{"compound": "CdIn4Sb4S", "space_group": "No. 160", "system": "(11-20) surface plane", "method": "DFT-r2SCAN", "E_vac − E_VBM [eV]": 4.9}